First-principles data

[GGA-PBE] ScInN2 [R-3m], at 6 GPa: volume change = -3.080 %